{"compound": "Nb3Mo3SnGe", "space_group": "R3, no. 146", "method": "HISS", "average DOS within approximately ±0.2 eV of the Fermi level [states/eV per atom]": 0.277}
{"compound": "Hf4Se", "space_group": "Pm-3m, no. 221", "method": "WC", "average DOS within approximately ±0.2 eV of the Fermi level [states/eV per atom]": 0.719}
{"compound": "TiMoGe4", "space_group": "F222, no. 22", "method": "LAK", "average DOS within approximately ±0.2 eV of the Fermi level [states/eV per atom]": 0.396}
{"compound": "NiSbSn", "space_group": "R-3m, no. 166", "method": "r²SCAN", "average DOS within approximately ±0.2 eV of the Fermi level [states/eV per atom]": 0.475}
{"compound": "Mo2As2P", "space_group": "Cm", "method": "GGA-PBEsol", "average DOS within approximately ±0.2 eV of the Fermi level [states/eV per atom]": 0.282}
{"compound": "MoZn", "space_group": "I4/mmm", "system": "+2% biaxial strain in the (100) plane, other dimensions held", "method": "HSE", "average DOS within approximately ±0.2 eV of the Fermi level [states/eV per atom]": 0.261, "strain-induced change in total energy [meV/atom]": 13.87, "mean in-plane stress (negative in compression) [GPa]": 7.061}
{"compound": "LaIr2Ga2", "space_group": "P4/nmm, no. 129", "method": "vdW-DF2", "average DOS within approximately ±0.2 eV of the Fermi level [states/eV per atom]": 0.472}
{"compound": "Co5Ni", "space_group": "Cmmm, no. 65", "system": "+0.8% [100] uniaxial strain", "method": "GGA-PBEsol", "average DOS within approximately ±0.2 eV of the Fermi level [states/eV per atom]": 1.107, "spin polarization near the Fermi level [%]": -72.85, "maximum local spin moment [μ_B]": 1.682, "strain-induced change in total energy [meV/atom]": 0.400, "uniaxial stress (tension positive) [GPa]": 1.468}
{"compound": "CrGa", "space_group": "P21, no. 4", "system": "in the CrSn lattice", "method": "GGA-PBEsol", "average DOS within approximately ±0.2 eV of the Fermi level [states/eV per atom]": 0.626, "maximum local spin moment [μ_B]": 3.153}
{"compound": "NbRuCoPt", "space_group": "Pmmm, no. 47", "method": "BEEF-vdW", "average DOS within approximately ±0.2 eV of the Fermi level [states/eV per atom]": 0.752, "Fermi velocity averaged over the Fermi surface [10⁵ m/s]": 3.702}
{"compound": "diyttrium carbide electride", "space_group": "R-3m, no. 166", "system": "(10-10)-plane biaxial strain: -0.75%", "method": "WC", "average DOS within approximately ±0.2 eV of the Fermi level [states/eV per atom]": 0.938, "Fermi velocity averaged over the Fermi surface [10⁵ m/s]": 2.152}
{"compound": "Nb4RuAlC2", "space_group": "P-6m2, no. 187", "method": "GGA-PBEsol", "average DOS within approximately ±0.2 eV of the Fermi level [states/eV per atom]": 0.478}
{"compound": "Zr2ZnAl", "space_group": "P4/mmm, no. 123", "method": "r²SCAN", "average DOS within approximately ±0.2 eV of the Fermi level [states/eV per atom]": 0.788, "Fermi velocity averaged over the Fermi surface [10⁵ m/s]": 3.433}
{"compound": "TaMoRuCo4Rh", "space_group": "Amm2, no. 38", "system": "-3% [100] uniaxial strain", "method": "HISS", "average DOS within approximately ±0.2 eV of the Fermi level [states/eV per atom]": 0.339}
{"compound": "RePtS3Se", "space_group": "P3m1", "system": "on the lattice of TaPtS3Se", "method": "HSE", "average DOS within approximately ±0.2 eV of the Fermi level [states/eV per atom]": 0.193, "spin polarization near the Fermi level [%]": 86.36, "maximum local spin moment [μ_B]": 0.601}
{"compound": "infinite-layer CaCuO2", "method": "r2SCAN-L", "average DOS within approximately ±0.2 eV of the Fermi level [states/eV per atom]": 0.182, "Fermi velocity averaged over the Fermi surface [10⁵ m/s]": 6.514}
{"compound": "Ca2VO4", "space_group": "I4/mmm, no. 139", "method": "r2SCAN+rVV10", "average DOS within approximately ±0.2 eV of the Fermi level [states/eV per atom]": 0.262, "spin polarization near the Fermi level [%]": 92.02, "maximum local spin moment [μ_B]": 0.960}
{"compound": "LaZnGa3", "space_group": "I-4m2, no. 119", "system": "+1.8% shear deformation between [100] and [001]", "method": "v2-sregTM", "average DOS within approximately ±0.2 eV of the Fermi level [states/eV per atom]": 0.257}
{"compound": "VCrP8", "space_group": "C2, no. 5", "method": "LDA", "average DOS within approximately ±0.2 eV of the Fermi level [states/eV per atom]": 0.336}
{"compound": "rock-salt TaC", "space_group": "Fm-3m", "method": "HSE", "average DOS within approximately ±0.2 eV of the Fermi level [states/eV per atom]": 0.257, "Fermi velocity averaged over the Fermi surface [10⁵ m/s]": 11.69, "VRH shear modulus G [GPa]": 245.1, "VRH-averaged elastic modulus E [GPa]": 597.2, "C11 [GPa]": 788.4, "C12 [GPa]": 135.8, "expt.": "shear modulus = 221 GPa, Young's modulus = 560 GPa, C11 = 595 GPa (B1, single crystal, ultrasonics), C12 = 150 GPa (B1, single crystal, neutron data)"}
{"compound": "MgCu2WN4", "space_group": "I-42m, no. 121", "system": "-1.5% [100] uniaxial strain", "method": "v2-sregTM", "average DOS within approximately ±0.2 eV of the Fermi level [states/eV per atom]": 0.644}
{"compound": "Co4PdFe", "space_group": "Pmm2, no. 25", "method": "LAK", "average DOS within approximately ±0.2 eV of the Fermi level [states/eV per atom]": 0.677, "spin polarization near the Fermi level [%]": -64.48, "maximum local spin moment [μ_B]": 3.069}
{"compound": "HfPdCu", "space_group": "I4mm, no. 107", "system": "(110)-plane biaxial strain: -1%", "method": "r2SCAN+D3(BJ)-ATM", "average DOS within approximately ±0.2 eV of the Fermi level [states/eV per atom]": 0.355, "Fermi velocity averaged over the Fermi surface [10⁵ m/s]": 5.385, "strain-induced change in total energy [meV/atom]": 3.834, "mean in-plane stress (negative in compression) [GPa]": -3.945}
{"compound": "Ti5RuFe4", "space_group": "P4/mmm", "system": "+1.6% uniaxial strain along [110]", "method": "BEEF-vdW", "average DOS within approximately ±0.2 eV of the Fermi level [states/eV per atom]": 0.339, "strain-induced change in total energy [meV/atom]": 2.220, "uniaxial stress (tension positive) [GPa]": 3.685}